crystal	symmetry	case	theory	configurational energy relative to the ordered R3 structure containing 100% unlike pairs [meV atom⁻¹]
ordered NaMg0.5Hg0.5F3	R3	R3 ordering, 77% unlike pairs	HSE06	-0.557
Al2PbZrO6	R3	R3 ordering, 54% unlike pairs	r²SCAN	18.08